Task: estimate the r2SCAN+rVV10 result for the reaction C(CH3)3* → H* + CH2C(CH3)2(g) (β-hydride elimination; the group's β H atom goes to a surface As atom that is two bonds from its site) at the two atoms of one dimer (As-C(CH3)3 and bare As) on otherwise clean AlAs(001)-c(4×4)β (central dimer of the block, 1.28 nm² surface cell) (remark: the saddle covers only part of the step).
Answer: H-As distance at the transition state (a bond that the reaction forms) 1.98 Å, C-H distance at the transition state (a bond that the reaction breaks) 1.24 Å, As-C distance at the transition state (a bond that the reaction breaks, shorter of two) 4.15 Å, As-C distance at the transition state (a bond that the reaction breaks, longer of two) 4.83 Å and lower bound on the transition state's imaginary frequency 1221 cm-1